Simulation summary

Task: estimate the r2SCAN+rVV10 result for the reaction PH3(g) → PH2* + H* (dissociative adsorption; PH2 goes to the Ga atom and H to the As atom) at two bonded surface atoms (bare Ga and bare As) on (111)A-oriented GaAs with a clean 2×2 surface (1.66 nm² supercell).
Answer: Bader charge on the reacting Ga atom in the transition state 0.72 e, Bader charge on the reacting As atom in the transition state -0.55 e, Bader charge on the reacting P atom in the transition state 0.79 e and Bader charge on the reacting H atom in the transition state 0.02 e

Q: What does r2SCAN on HSE06 geometries give for an Au–S defect pair (Au_Si–S_Si) in diamond cubic Si (Fd-3m) (charge 0, spin 1/2, about Cs symmetry, nucleus: Si with 3 Si at 2.32 to 2.36 Å and 1 Au at 2.38 Å, 2.38 Å from the atom with the most spin, mean of 2 alike) (remark: the isotropic part lacks core polarization)?
A: The isotropic ²⁹Si hyperfine parameter A_iso is -111 MHz and the b(²⁹Si) (A∥ = a + 2b) is -20.9 MHz.

Q: What does r2SCAN ΔSCF on r2SCAN+rVV10 geometries give for a C atom (in C6H17HfN2O; bonded to 3 H and N; one of 2 alike) of the adsorbed product of the step O-Hf(NEtMe)3* + H2O → O-Hf(NEtMe)2(OH)* + HNEtMe (earlier: Hf(NEtMe)4 binds at O-H and loses NEtMe as HNEtMe) on amorphous HfO2 with 6.7 OH groups/nm² (surface coverage 0.84 nm⁻²) (remark: its lab check passed, but had no case like this; one small patch, and a learned potential made the glass; the product may have lower forms)?
A: The C 1s core-level binding energy (CLBE, from the surface's pre-adsorption vacuum level, aligned to one measured peak) is 289.64 eV.

Q: What does r2SCAN+rVV10 give for a regular Si–O bond near the a-SiO2/β-Ga2O3(-201) interface (1.7 Å into the amorphous SiO2 from interface 1, total charge 0, reaction: Si-O + H2O → Si-OH + H-O) (remark: one path at one site in one model; the bonds that change differ from those named; not checked against measurements)?
A: The initial-state energy, EIS, with the lone neutral site and H2O in the gas phase as the energy zero is 0.35 eV, the apparent activation energy relative to the separated neutral site and gas-phase H2O is 0.42 eV and the final-state energy relative to the isolated neutral site and gas-phase H2O is -0.68 eV.